DFT results

DFT (PBE) run on GaScAlN3(110) [#107], film thickness 4.3 Å finished: ionisation energy = 4.1 eV